ωB97M-V//ωB97X-D3(BJ) gives gaseous NMe2 (name: dimethylaminyl radical) (remark: not checked against measurements) a vertical EA of 0.27 eV and a vertical detachment energy of the anion of 0.53 eV.

B2GP-PLYP-D3(BJ)//ωB97X-D3(BJ) gives gaseous Pd(O2CH) (name: (formato)palladium) (remark: not checked against measurements; lacks the spin-orbit correction) a vertical EA of 1.18 eV.

ωB97M-V//ωB97X-D3(BJ) gives gaseous CoOBr (name: bromooxocobalt) (remark: not checked against measurements) a vertical EA of 2.93 eV, an EA_ad of 2.98 eV and a vertical detachment energy of the anion of 3.06 eV.

PBE0-D3(BJ)//ωB97X-D3(BJ) gives gaseous WS (name: tungsten monosulfide) (remark: not checked against measurements; a ground state's spin is unsure) a vertical EA of 1.51 eV, an EA_ad of 1.63 eV and a vertical detachment energy of the anion of 1.75 eV.

B2GP-PLYP-D3(BJ)//ωB97X-D3(BJ) predicts that gaseous Co(MeCp)(CO) (name: carbonyl(methylcyclopentadienyl)cobalt) (remark: not checked against measurements; the double hybrid and the other functionals disagree; spin-contaminated; an electronic state is unsure) has a vertical EA of -0.47 eV.

B2GP-PLYP-D3(BJ)//ωB97X-D3(BJ) predicts that gaseous IrF6 (name: iridium hexafluoride) (remark: not checked against measurements; includes a large, rough spin-orbit shift) has a vertical EA of 5.42 eV, an EA_ad of 5.73 eV and a vertical detachment energy of the anion of 5.96 eV.

ωB97M-V//ωB97X-D3(BJ) predicts that gaseous Mo(CO)5 (name: pentacarbonylmolybdenum) (remark: not checked against measurements) has a vertical EA of 1.58 eV, an EA_ad of 1.77 eV and a vertical detachment energy of the anion of 2.02 eV.

r2SCAN-D4//ωB97X-D3(BJ) gives gaseous GeI4 (name: germanium tetraiodide) (remark: not checked against measurements; probably a little low, as the bonds to iodine come out too short) a vertical EA of 1.93 eV and a vertical detachment energy of the anion of 3.01 eV.

CCSD(T)//ωB97X-D3(BJ) gives gaseous LaI2 (name: lanthanum diiodide) (remark: not checked against measurements; spin-contaminated; probably a little low, as the bonds to iodine come out too short) a vertical EA of 1.39 eV.

ωB97M-V//ωB97X-D3(BJ) gives gaseous ReI (name: rhenium monoiodide) (remark: not checked against measurements; a ground state's spin is unsure; probably a little low, as the bonds to iodine come out too short) a vertical EA of 2.04 eV.

ωB97M-V//ωB97X-D3(BJ) predicts that gaseous IBr (name: iodine monobromide) (remark: not checked against measurements; probably a little low, as the bonds to iodine come out too short) has a vertical EA of 1.44 eV and a vertical detachment energy of the anion of 3.48 eV.

r2SCAN-D4//ωB97X-D3(BJ) predicts that gaseous COI2 (name: diiodooxocarbon) (remark: not checked against measurements) has a vertical EA of 1.09 eV, an EA_ad of 2.53 eV and a vertical detachment energy of the anion of 3.51 eV.

ωB97M-V//ωB97X-D3(BJ) gives gaseous HfI4 (name: hafnium tetraiodide) (remark: not checked against measurements; probably a little low, as the bonds to iodine come out too short) a vertical EA of 1.40 eV and a vertical detachment energy of the anion of 2.09 eV.

r2SCAN-D4//ωB97X-D3(BJ) predicts that gaseous AlF2Br (name: bromodifluoroaluminium) (remark: not checked against measurements) has a vertical EA of 0.28 eV, an EA_ad of 1.30 eV and a vertical detachment energy of the anion of 2.49 eV.

B2GP-PLYP-D3(BJ)//ωB97X-D3(BJ) gives gaseous CHBr (name: bromomethylene) (remark: not checked against measurements; a ground state's spin is unsure) a vertical EA of 1.19 eV and an EA_ad of 1.48 eV.

PBE0-D3(BJ)//ωB97X-D3(BJ) gives gaseous GaOI (name: iodooxogallium) (remark: not checked against measurements; probably a little low, as the bonds to iodine come out too short) a vertical EA of 0.92 eV and a vertical detachment energy of the anion of 2.90 eV.

ωB97M-V//ωB97X-D3(BJ) gives gaseous TaI3 (name: tantalum triiodide) (remark: not checked against measurements; a ground state's spin is unsure; probably a little low, as the bonds to iodine come out too short) a vertical EA of 1.81 eV.

PBE0-D3(BJ)//ωB97X-D3(BJ) gives gaseous SiI2 (name: diiodosilylene) (remark: not checked against measurements) a vertical EA of 1.59 eV, an EA_ad of 1.86 eV and a vertical detachment energy of the anion of 1.94 eV.

B2GP-PLYP-D3(BJ)//ωB97X-D3(BJ) gives gaseous Cu(hfac)(vtms) (name: (hexafluoroacetylacetonato)(vinyltrimethylsilane)copper) (remark: not checked against measurements) a vertical EA of 0.70 eV, an EA_ad of 1.36 eV and a vertical detachment energy of the anion of 1.68 eV.

r2SCAN-D4//ωB97X-D3(BJ) gives gaseous WI2 (name: tungsten diiodide) (remark: not checked against measurements; probably a little low, as the bonds to iodine come out too short) a vertical EA of 1.88 eV and a vertical detachment energy of the anion of 2.28 eV.

r2SCAN-D4//ωB97X-D3(BJ) gives gaseous TaCl3I (name: trichloroiodotantalum) (remark: not checked against measurements; probably a little low, as the bonds to iodine come out too short) a vertical EA of 1.66 eV and a vertical detachment energy of the anion of 2.22 eV.

r2SCAN-D4//ωB97X-D3(BJ) gives gaseous AlH (name: aluminium monohydride) (remark: not checked against measurements) a vertical EA of 0.40 eV.

r2SCAN-D4//ωB97X-D3(BJ) predicts that gaseous AsI3 (name: arsenic triiodide) (remark: not checked against measurements; probably a little low, as the bonds to iodine come out too short) has a vertical EA of 1.36 eV and a vertical detachment energy of the anion of 3.19 eV.

B2GP-PLYP-D3(BJ)//ωB97X-D3(BJ) gives gaseous MoO (name: molybdenum monoxide) (remark: not checked against measurements) a vertical EA of 1.03 eV.